{"formula": "FeCo₂RhN", "sg": "P4/mmm", "xc": "r2SCAN", "on-site magnetic moment m_Fe [μ_B]": 2.84, "on-site magnetic moment m_Co [μ_B]": 1.70, "on-site magnetic moment m_Rh [μ_B]": 1.06, "on-site magnetic moment m_N [μ_B]": 0.11}
{"formula": "Y2ZnS", "sg": "Cmcm", "xc": "r2SCAN", "L* value": 79, "CIELAB red-green coordinate a*": 0.00, "colour coordinate b*": 28, "CIE 1976 a,b chroma": 28}
{"formula": "GeS", "sg": "Fddd", "xc": "r2SCAN", "electron occupation of the 4s subshell per germanium atom": 1.9, "germanium 4s band centre (filled states only, valence band top at zero) [eV]": -6.94, "electron occupation of the 4p subshell per germanium atom": 1.8, "electron occupation of the 3p subshell per sulfur atom": 4.5, "sulfur 3p band centre (filled states only, valence band top at zero) [eV]": -3.62}
{"formula": "Y2TiRh4Ge3", "sg": "P-4m2", "xc": "r2SCAN", "minimum rhodium–germanium bond distance d_min [Å]": 2.44, "minimum titanium–rhodium bond distance d_min [Å]": 2.53, "minimum yttrium–germanium bond distance d_min [Å]": 3.11}